r²SCAN+rVV10 gives (Al,Ti):Hf$_{0.5}$Zr$_{0.5}$O$_2$, tetragonal P42/nmc, 12.5% Al plus 6.25% Ti cation-site substitution with compensating vacancies on 3.12% of O sites (zero external stress, random alloy modelled by one Hf$_{13}$Zr$_{13}$Al$_4$Ti$_2$O$_{62}$ SQS) (remark: this method missed its lab check; the tetragonal cell is distorted, and is tetragonal only on average) a mean static relative permittivity at constant strain of 32.5, a smallest principal component of the clamped static dielectric tensor of 19.4, an intermediate principal static dielectric constant at constant strain of 37.5 and a largest principal static ε$_r$ at constant strain of 40.6.